DFT results

With DFT-PBEsol, we obtain for Co$_{6}$ZrGe$_{3}$Si$_{3}$ (P-6m2) (+0.8% uniaxial strain along [1-100]) a density of states within about 0.4 eV of the Fermi energy of 0.692 states/eV per atom, a strain energy per atom of 0.676 meV/atom and a uniaxial stress (+ tensile, − compressive) of 2.385 GPa.
With DFT-PBE, we obtain for InCuO (P4222) a density of states within about 0.4 eV of the Fermi energy of 0.308 states/eV per atom.